Simulation summary

1. CdNiCl4 in C2/m, 2D sheet, N = 2 layers: rVV10 electron affinity 5.82 eV